We ran r2SCAN+rVV10 on triclinic C₁₄H₁₄BrFO (#1) and found that its average Bader volume of C is 9.5 Å^3, its average Bader volume of H is 6.4 Å^3, its average Bader volume of O is 18.4 Å^3, its average Bader volume of Br is 35.3 Å^3 and its average Bader volume of F is 14.9 Å^3.
When rhombohedral Rb₃NpPu₃S₈ (rubidium neptunium plutonium sulfide) (#166) is calculated with r2SCAN+rVV10, the Nv at 300 K is 7.2e+19 cm^-3, the spacing between the uppermost valence band and the next one of like spin is 0.00 eV and the splitting between the highest spin-up and highest spin-down valence states is 1.85 eV.
We ran r2SCAN+rVV10 on monoclinic Tl₂NpSnS₄ (thallium neptunium tin sulfide) (#10) and found that its n(Sn 5s) per atom summed over filled states is 1.9, its occupied Sn 5s band center relative to the valence band maximum is -5.39 eV, its n(Sn 5p) per atom summed over filled states is 1.6, its n(S 3p) per atom summed over filled states is 4.5 and its occupied S 3p band center relative to the valence band maximum is -3.17 eV.
We ran r2SCAN meta-GGA on Pd5S2 (C2/c) and found that its modulus of rigidity (G) is 25.7 GPa, its E is 72.5 GPa, its negative ratio of transverse to axial strain is 0.41, its volumetric mass density is 9.28 g/cm^3, its bulk modulus −V(∂P/∂V) is 129 GPa and its universal elastic anisotropy index is 0.89.